First-principles data

Formula & System & Functional & Remark & Result \\
\hline
bare Ru(0001) & reaction Ru(tmm)(CO)3 → Ru(tmm)(CO)2* + CO* (Ru(tmm)(CO)3 = tricarbonyl(trimethylenemethane)ruthenium) at a full inhibitor layer of 2,2,6,6-tetramethyl-3,5-heptanedione (enol) (bound by Hthd → C11H19O2* + ½ H2; 1.9 per nm²), less one molecule per cell,, 1.57 nm² cell, gas at 10 Pa & transition-state theory on r2SCAN+rVV10 & not checked against measurements; the inhibitors move aside, over an unknown barrier; with estimated vibrations & log10(net TOF / s⁻¹) at 150 °C, without competing reactions 4.2; log10(net TOF / s⁻¹) at 250 °C, without competing reactions 4.2; log10(net TOF / s⁻¹) at 350 °C, without competing reactions 4.1 \\
non-crystalline HfO2 with 6.7 surface OH groups per square nanometer & reaction O-H* + HfCp(NMe2)3 → O-Hf(C5H5)(NMe2)2* + HNMe2 (HfCp(NMe2)3 = (cyclopentadienyl)tris(dimethylamido)hafnium) at a full inhibitor layer of 2,2,6,6-tetramethyl-3,5-heptanedione (enol) (bound by Hthd + OH* → C11H19O2* + H2O; 1.7 per nm²), less one molecule per cell,, supercell area 1.19 nm², p_gas = 10 Pa & transition-state theory on ωB97M-V//r2SCAN+rVV10 & not checked against measurements; one patch of a glass that a learned potential made; with estimated vibrations & log10(net TOF / s⁻¹) at 150 °C, without competing reactions 4.1; log10(net TOF / s⁻¹) at 250 °C, without competing reactions 4.1; log10(net TOF / s⁻¹) at 350 °C, without competing reactions 3.8 \\
low-cristobalite SiO2(101) carrying 4.9 surface-bound NH2 species per nm² & reaction NH2* + BuSH → SBu* + NH3 (BuSH = butanethiol), supercell area 1.63 nm², p_gas = 10 Pa & transition-state theory on ωB97M-V//r2SCAN+rVV10 & r2SCAN+rVV10 missed its lab check on sticking probabilities; a higher saddle may lie on the way; the slab has a lower form; the surface is metastable, as it has a lower form & log10(net TOF / s⁻¹) at 150 °C, without competing reactions -8.6; log10(net TOF / s⁻¹) at 250 °C, without competing reactions -7.4; log10(net TOF / s⁻¹) at 350 °C, without competing reactions -6.5; log10(net TOF / s⁻¹) at 450 °C, without competing reactions -5.9 \\
Si(100)-(2×1), with one H on each dimer atom & reaction Si-H* + TiBr4 → Si-TiBr3* + HBr, 1.18 nm² cell, gas at 10 Pa & transition-state theory on rev-vdW-DF2//r2SCAN+rVV10 & this method missed its lab check on sticking probabilities; with estimated vibrations & log10(net TOF / s⁻¹) at 150 °C, without competing reactions -15.6; log10(net TOF / s⁻¹) at 250 °C, without competing reactions -12.8; log10(net TOF / s⁻¹) at 350 °C, without competing reactions -10.8; log10(net TOF / s⁻¹) at 450 °C, without competing reactions -9.4 \\
clean Mo(110) surface & reaction Mo(CO)6 → Mo(CO)5* + CO* at a full inhibitor layer of butylphosphonic acid (bound by BuPO3H2 → PC4H10O3* + ½ H2; 5.9 per nm²), less one molecule per cell,, supercell area 1.54 nm², p_gas = 10 Pa & transition-state theory on r2SCAN+rVV10 & not checked against measurements; from a constrained structure, not a true saddle; the final products' energy is unknown; the reference layer relaxed to a lower form; with estimated vibrations & log10(net TOF / s⁻¹) at 150 °C, without competing reactions -81.2; log10(net TOF / s⁻¹) at 250 °C, without competing reactions -66.4; log10(net TOF / s⁻¹) at 350 °C, without competing reactions -56.3 \\
amorphous Si3N4 with 4.3×10¹⁴ cm⁻² NH2 and 4.3×10¹⁴ cm⁻² NH & reaction AcOH → OAc* + H* (by O-H scission, opening one of the surface's Si-N bonds; AcOH = acetic acid), supercell area 1.16 nm², p_gas = 10 Pa & transition-state theory on rev-vdW-DF2//r2SCAN+rVV10 & this method missed its lab check on sticking probabilities; its edge-sharing tetrahedra may be unusually reactive; one patch of a glass that a learned potential made; the product can fall back, so it assumes a further step that takes 1 s; the slab has a lower form; with estimated vibrations & log10(net TOF / s⁻¹) at 150 °C, without competing reactions -0.9; log10(net TOF / s⁻¹) at 250 °C, without competing reactions -3.4; log10(net TOF / s⁻¹) at 350 °C, without competing reactions -5.1; log10(net TOF / s⁻¹) at 450 °C, without competing reactions -6.3 \\
clean TiN (100) facet & reaction [C5H7O2]* + HfCl4 → Cl* + [C5H7O2]HfCl3* at a full inhibitor layer of acetylacetone (enol) (bound by Hacac → C5H7O2* + ½ H2; 3.4 per nm²), supercell area 1.78 nm², p_gas = 10 Pa & transition-state theory on r2SCAN+rVV10 & not checked against measurements; an unconfirmed saddle; other bonds change too; the product can fall back, so it assumes a further step that takes 1 s; with estimated vibrations & log10(net TOF / s⁻¹) at 150 °C, without competing reactions -14.9; log10(net TOF / s⁻¹) at 250 °C, without competing reactions -14.6; log10(net TOF / s⁻¹) at 350 °C, without competing reactions -14.3 \\
clean NiAl (110) facet & reaction MoO2Cl2 → MoOCl2* + O*, supercell area 0.92 nm², p_gas = 10 Pa & transition-state theory on optB88-vdW//r2SCAN+rVV10 & r2SCAN+rVV10 missed its lab check on sticking probabilities; a structure isn't fully relaxed; other bonds change too; the product can fall back, so it assumes a further step that takes 1 s; with estimated vibrations & log10(net TOF / s⁻¹) at 150 °C, without competing reactions -6.5; log10(net TOF / s⁻¹) at 250 °C, without competing reactions -5.2; log10(net TOF / s⁻¹) at 350 °C, without competing reactions -4.2; log10(net TOF / s⁻¹) at 450 °C, without competing reactions -3.6 \\
clean W(110) surface & reaction C2H3O2* → CH3* + CO2 at a full inhibitor layer of acetic acid (bound by AcOH → C2H3O2* + ½ H2; 7.4 per nm²), slab cell with a surface area of 1.48 nm² & transition-state theory on r2SCAN+rVV10 & this method missed its lab check on layers' densities and losses; a higher saddle may lie on the way; faster ways of decomposing weren't searched; the loss may only thin the layer; with estimated vibrations & log10(net TOF / s⁻¹) at 150 °C, without competing reactions -24.9; log10(net TOF / s⁻¹) at 250 °C, without competing reactions -17.6; log10(net TOF / s⁻¹) at 350 °C, without competing reactions -12.7; log10(net TOF / s⁻¹) at 450 °C, without competing reactions -9.1 \\
non-crystalline Al2O3 with 7.2 surface OH groups per square nanometer & reaction [C6H5N]H* + Hf(NMe2)4 → [C6H5N]Hf(NMe2)3* + HNMe2 (Hf(NMe2)4 = tetrakis(dimethylamido)hafnium) at a full inhibitor layer of aniline (bound by aniline + OH* → C6H6N* + H2O; 4.5 per nm²), less one molecule per cell,, supercell area 1.11 nm², p_gas = 10 Pa & transition-state theory on r2SCAN+rVV10 & not checked against measurements; one patch of a glass that a learned potential made; the slab has a lower form; with estimated vibrations & log10(net TOF / s⁻¹) at 150 °C, without competing reactions -19.7; log10(net TOF / s⁻¹) at 250 °C, without competing reactions -17.1; log10(net TOF / s⁻¹) at 350 °C, without competing reactions -15.4 \\